First-principles data

Compound, System, Functional, Remark, Result
the reaction Al(N(CH3)2)3* + IrCl(CO)3* → Al(N(CH3)2)3Cl* + Ir(CO)3* on Al/Ir-terminated IrAl(110), -, harmonic transition-state theory on optB88-vdW//rev-vdW-DF2, the same calculation in rev-vdW-DF2 missed its lab check on barriers; a much lower path may exist, "log10 of the forward rate coefficient in s⁻¹ per surface site at 200 °C, for unit coverages of the reactants -2.8; log10 of the forward rate coefficient in s⁻¹ per surface site at 300 °C, for unit coverages of the reactants -0.3; log10 of the forward rate coefficient in s⁻¹ per surface site at 400 °C, for unit coverages of the reactants 1.4; lg(k_rev/s⁻¹) at 300 °C, site-normalised, unit coverages -3.3"
the reaction CH3CC* → CH2CC* + H* on Cu(111), -, harmonic transition-state theory on optB88-vdW//rev-vdW-DF2, the same calculation in rev-vdW-DF2 missed its lab check on barriers, "log10 of the rate constant of the forward reaction in s⁻¹ at 200 °C -2.1; log10 of the rate constant of the forward reaction in s⁻¹ at 300 °C 0.3; log10 of the rate constant of the forward reaction in s⁻¹ at 400 °C 2.1; lg(k_rev/s⁻¹) at 300 °C, site-normalised, unit coverages 7.3"
elementary step Ta(NH2)Cl5* → Ta(NH)Cl5* + H* on the N-terminated (10-11) surface of ε-phase TaN, -, harmonic transition-state theory on RPBE//rev-vdW-DF2, -, "log10 of the rate constant of the forward reaction in s⁻¹ at 200 °C 8.0; log10 of the rate constant of the forward reaction in s⁻¹ at 300 °C 8.9; log10 of the rate constant of the forward reaction in s⁻¹ at 400 °C 9.5; lg(k_rev/s⁻¹) at 300 °C, site-normalised, unit coverages -3.3"
the reaction CH3NH2* → CH3NH* + H* on Si-terminated hexagonal MoSi2(10-11), -, harmonic transition-state theory on RPBE//rev-vdW-DF2, -, "log10 of the rate constant of the forward reaction in s⁻¹ at 200 °C 4.5; log10 of the rate constant of the forward reaction in s⁻¹ at 300 °C 6.0; log10 of the rate constant of the forward reaction in s⁻¹ at 400 °C 7.1; lg(k_rev/s⁻¹) at 300 °C, site-normalised, unit coverages 2.5; base-10 logarithm of the reactive sticking coefficient at 300 °C -6.2"
reaction Rh(hfac)* → Rh(CF3C(O)CC(CF3)O)* + H* on Rh(111), hfac: hexafluoroacetylacetonate, harmonic transition-state theory on optB88-vdW//rev-vdW-DF2, the same calculation in rev-vdW-DF2 missed its lab check on barriers, "log10 of the rate constant of the forward reaction in s⁻¹ at 200 °C 2.5; log10 of the rate constant of the forward reaction in s⁻¹ at 300 °C 4.3; log10 of the rate constant of the forward reaction in s⁻¹ at 400 °C 5.7; lg(k_rev/s⁻¹) at 300 °C, site-normalised, unit coverages 4.1"
the reaction CH3N(CH3)CH2CN(CH3)CH3* → CH3N(CH3)CCH2* + N(CH3)2* on Al/Ni-terminated NiAl(110), -, harmonic transition-state theory on optB88-vdW//rev-vdW-DF2, the same calculation in rev-vdW-DF2 missed its lab check on barriers, "log10 of the rate constant of the forward reaction in s⁻¹ at 200 °C 9.2; log10 of the rate constant of the forward reaction in s⁻¹ at 300 °C 10.1; log10 of the rate constant of the forward reaction in s⁻¹ at 400 °C 10.8; lg(k_rev/s⁻¹) at 300 °C, site-normalised, unit coverages 7.5"
the reaction Ru(C2H4)Cp(CO)2* → RuCp(CO)2* + C2H4* on Ru(10-15), -, harmonic transition-state theory on r2SCAN+rVV10//rev-vdW-DF2, the same calculation in rev-vdW-DF2 missed its lab check on barriers; the saddle is mainly another motion than the bond's breaking, "log10 of the rate constant of the forward reaction in s⁻¹ at 200 °C 11.7; log10 of the rate constant of the forward reaction in s⁻¹ at 300 °C 11.9; log10 of the rate constant of the forward reaction in s⁻¹ at 400 °C 12.1; lg(k_rev/s⁻¹) at 300 °C, site-normalised, unit coverages 4.9"
"loss of one H atom from adsorbed CH3NHCHCH2 to the Co/Si-terminated CoSi(100) surface, leaving CH3NHCHCH* and H*", -, harmonic transition-state theory on rev-vdW-DF2, this method missed its lab check on barriers, "log10 of the rate constant of the forward reaction in s⁻¹ at 200 °C 5.0; log10 of the rate constant of the forward reaction in s⁻¹ at 300 °C 6.7; log10 of the rate constant of the forward reaction in s⁻¹ at 400 °C 7.9; lg(k_rev/s⁻¹) at 300 °C, site-normalised, unit coverages 9.4; base-10 logarithm of the reactive sticking coefficient at 300 °C 0.0"
"bond-breaking step MoOCl* → MoCl* + O* on oxygen-precovered molybdenum (110), 10.7 O nm⁻²", A = 1.12 nm², harmonic transition-state theory on RPBE//rev-vdW-DF2, "the layer rearranges into a higher form than its reference, and a lower one may exist; the layer has a lower arrangement that the search missed; the barrier may be too high, as the path starts above the reactants' lowest state; the saddle has no imaginary mode on a rigid slab; may be too fast, as any rise to the separated fragments isn't counted", log10 of the rate constant of the forward reaction in s⁻¹ at 200 °C 1.9; log10 of the rate constant of the forward reaction in s⁻¹ at 300 °C 3.9; log10 of the rate constant of the forward reaction in s⁻¹ at 400 °C 5.3
cyclo[C(CH2CH3)(SiI3)CHCHCHCH]* → EtCp* + SiI3* on Ni/Si-terminated NiSi(111), -, harmonic transition-state theory on RPBE//rev-vdW-DF2, the saddle is mainly another motion than the bond's breaking; further bonds break past the saddle, "log10 of the rate constant of the forward reaction in s⁻¹ at 200 °C 3.7; log10 of the rate constant of the forward reaction in s⁻¹ at 300 °C 5.5; log10 of the rate constant of the forward reaction in s⁻¹ at 400 °C 6.7; lg(k_rev/s⁻¹) at 300 °C, site-normalised, unit coverages -7.6; base-10 logarithm of the reactive sticking coefficient at 300 °C -14.8"
reaction Ru(Me-amd)* → Ru(CH3NC(CH3)NCH2)* + H* on Ru/Si-terminated CsCl-type RuSi(110), "Me-amd: N,N'-dimethylacetamidinate", harmonic transition-state theory on rev-vdW-DF2, this method missed its lab check on barriers, "log10 of the rate constant of the forward reaction in s⁻¹ at 200 °C 4.5; log10 of the rate constant of the forward reaction in s⁻¹ at 300 °C 5.9; log10 of the rate constant of the forward reaction in s⁻¹ at 400 °C 6.9; lg(k_rev/s⁻¹) at 300 °C, site-normalised, unit coverages 6.8"
reaction Ir(chd)* → Ir* + chd* on Ir(211), "chd: 1,3-cyclohexadiene", harmonic transition-state theory on rev-vdW-DF2, "this method missed its lab check on barriers; the barrier may be far too high, as the path may not begin at the reactant's lowest pose; DFT didn't follow the whole path", "log10 of the rate constant of the forward reaction in s⁻¹ at 200 °C 3.8; log10 of the rate constant of the forward reaction in s⁻¹ at 300 °C 5.6; log10 of the rate constant of the forward reaction in s⁻¹ at 400 °C 6.8; lg(k_rev/s⁻¹) at 300 °C, site-normalised, unit coverages 4.8"
elementary step NiCl2* + Si* ⟶ NiCl* + SiCl* on Ni-terminated δ-phase Ni2Si(100) (axes b < a < c), -, harmonic transition-state theory on optB88-vdW//rev-vdW-DF2, "the same calculation in rev-vdW-DF2 missed its lab check on barriers; the surface itself rearranges; the saddle is only one stage's, and another may be higher; DFT didn't follow the whole path", "log10 of the forward rate coefficient in s⁻¹ per surface site at 200 °C, for unit coverages of the reactants 10.0; log10 of the forward rate coefficient in s⁻¹ per surface site at 300 °C, for unit coverages of the reactants 10.5; log10 of the forward rate coefficient in s⁻¹ per surface site at 400 °C, for unit coverages of the reactants 10.8"
"PH2* → PH* + H* step on the Si-terminated RhSi(011) slab (MnP prototype, axes b < a < c)", -, harmonic transition-state theory on optB88-vdW//rev-vdW-DF2, the same calculation in rev-vdW-DF2 missed its lab check on barriers, "log10 of the rate constant of the forward reaction in s⁻¹ at 200 °C 8.5; log10 of the rate constant of the forward reaction in s⁻¹ at 300 °C 9.3; log10 of the rate constant of the forward reaction in s⁻¹ at 400 °C 9.9; lg(k_rev/s⁻¹) at 300 °C, site-normalised, unit coverages 7.3"
CO* -> C* + O* on Si-terminated TaSi2(10-12), -, harmonic transition-state theory on rev-vdW-DF2, this method missed its lab check on barriers, log10 of the rate constant of the forward reaction in s⁻¹ at 200 °C 1.3; log10 of the rate constant of the forward reaction in s⁻¹ at 300 °C 3.1; log10 of the rate constant of the forward reaction in s⁻¹ at 400 °C 4.4; base-10 logarithm of the reactive sticking coefficient at 300 °C -0.7
decomposition of surface-bound CH3CHO to surface-bound CH3CO and hydrogen adatom on W(110), -, harmonic transition-state theory on rev-vdW-DF2, this method missed its lab check on barriers, "log10 of the rate constant of the forward reaction in s⁻¹ at 200 °C 11.8; log10 of the rate constant of the forward reaction in s⁻¹ at 300 °C 12.1; log10 of the rate constant of the forward reaction in s⁻¹ at 400 °C 12.3; lg(k_rev/s⁻¹) at 300 °C, site-normalised, unit coverages 5.1; base-10 logarithm of the reactive sticking coefficient at 300 °C 0.0"
reaction cyclo[C(CH3)CH2CH2CHCH]* → MeCpH* + H* on Sc/Si-terminated ScSi(010) (axes c < a < b), MeCpH: 1-methylcyclopentadiene, harmonic transition-state theory on optB88-vdW//rev-vdW-DF2, "the same calculation in rev-vdW-DF2 missed its lab check on barriers; the program warned about an electronic state; the barrier may be too low, as DFT didn't follow the whole path", log10 of the rate constant of the forward reaction in s⁻¹ at 200 °C 5.4; log10 of the rate constant of the forward reaction in s⁻¹ at 300 °C 6.6; log10 of the rate constant of the forward reaction in s⁻¹ at 400 °C 7.5
the reaction Ti(N(CH3)2)4* + H* → Ti(N(CH3)2)3* + HN(CH3)2* on Si-terminated C49-TiSi2(021) (axes a < c < b), -, harmonic transition-state theory on r2SCAN+rVV10//rev-vdW-DF2, "the same calculation in rev-vdW-DF2 missed its lab check on barriers; the saddle is only one stage's, and another may be higher; DFT didn't follow the whole path", "log10 of the forward rate coefficient in s⁻¹ per surface site at 200 °C, for unit coverages of the reactants 2.7; log10 of the forward rate coefficient in s⁻¹ per surface site at 300 °C, for unit coverages of the reactants 4.8; log10 of the forward rate coefficient in s⁻¹ per surface site at 400 °C, for unit coverages of the reactants 6.2; lg(k_rev/s⁻¹) at 300 °C, site-normalised, unit coverages -1.2"
breakdown of CH3N(C)CH2CH2N(C)CH2 already adsorbed on Al/Co-terminated CoAl(110) into CH3N(C)CH2CH2NC* and CH2*, -, harmonic transition-state theory on RPBE//rev-vdW-DF2, -, "log10 of the rate constant of the forward reaction in s⁻¹ at 200 °C 5.9; log10 of the rate constant of the forward reaction in s⁻¹ at 300 °C 7.2; log10 of the rate constant of the forward reaction in s⁻¹ at 400 °C 8.1; lg(k_rev/s⁻¹) at 300 °C, site-normalised, unit coverages -1.0"
"loss of one O atom from adsorbed CH3C(O)CHCCH2 to the Al/Sc-terminated Al3Sc(111) surface, leaving CH3CCHCCH2* and O*", -, harmonic transition-state theory on RPBE//rev-vdW-DF2, -, "log10 of the rate constant of the forward reaction in s⁻¹ at 200 °C 4.4; log10 of the rate constant of the forward reaction in s⁻¹ at 300 °C 5.7; log10 of the rate constant of the forward reaction in s⁻¹ at 400 °C 6.7; lg(k_rev/s⁻¹) at 300 °C, site-normalised, unit coverages -4.8; base-10 logarithm of the reactive sticking coefficient at 300 °C 0.0"
Al(CH3)2F(a) → Al(CH3)2(a) + F(a) on the Al-terminated (110) face of Al3Ta, -, harmonic transition-state theory on RPBE//rev-vdW-DF2, -, "log10 of the rate constant of the forward reaction in s⁻¹ at 200 °C 7.2; log10 of the rate constant of the forward reaction in s⁻¹ at 300 °C 8.3; log10 of the rate constant of the forward reaction in s⁻¹ at 400 °C 9.0; lg(k_rev/s⁻¹) at 300 °C, site-normalised, unit coverages 12.1; base-10 logarithm of the reactive sticking coefficient at 300 °C -3.9"
the reaction CHCHC* → CCHC* + H* on Al-terminated Al3Ti(110), -, harmonic transition-state theory on RPBE//rev-vdW-DF2, -, "log10 of the rate constant of the forward reaction in s⁻¹ at 200 °C 2.0; log10 of the rate constant of the forward reaction in s⁻¹ at 300 °C 4.0; log10 of the rate constant of the forward reaction in s⁻¹ at 400 °C 5.4; lg(k_rev/s⁻¹) at 300 °C, site-normalised, unit coverages 6.6"
"reaction PtF5(a) → PtF4(a) + F(a) on PtSi(011), Si termination, b < a < c axis convention", -, harmonic transition-state theory on rev-vdW-DF2, "this method missed its lab check on barriers; the path may rise further; only an estimate, as no saddle converged; further bonds break past the saddle", "log10 of the rate constant of the forward reaction in s⁻¹ at 200 °C 12.6; log10 of the rate constant of the forward reaction in s⁻¹ at 300 °C 12.6; log10 of the rate constant of the forward reaction in s⁻¹ at 400 °C 12.6; lg(k_rev/s⁻¹) at 300 °C, site-normalised, unit coverages -12.9"
cyclo[CH(SiCl)CHCHCHCH](ad) → C5H5(ad) + SiCl(ad) reaction on the Si termination of TiSi(210) (unit cell with b < c < a), -, harmonic transition-state theory on RPBE//rev-vdW-DF2, the saddle has no imaginary mode on a rigid slab, "log10 of the rate constant of the forward reaction in s⁻¹ at 200 °C 5.5; log10 of the rate constant of the forward reaction in s⁻¹ at 300 °C 6.6; log10 of the rate constant of the forward reaction in s⁻¹ at 400 °C 7.4; lg(k_rev/s⁻¹) at 300 °C, site-normalised, unit coverages 5.6"